Q: What does r2SCANh give for Os2Te3Se (space group P21)?
A: The calculated band gap is 0.60 eV.